crystal	symmetry	case	method	remark	γ_surf [J/m2]
PtTe2	P-3m1	(10-10) surface, 7.0 Å film	WC	doubtful: it includes the strain energy of another functional's geometry	0.6
MnP-type PdSi	Pnma	(001) surface, 9.1 Å film	PBE	-	1.6
monoclinic HfO2	P21/c	(001) surface, 5.2 Å film	LDA	doubtful: it includes the strain energy of another functional's geometry	1.7
TaW₂	Fmmm	(001) facet, 20.2 Å thick layer	PET-OMat-S (machine-learned potential)	-	3.2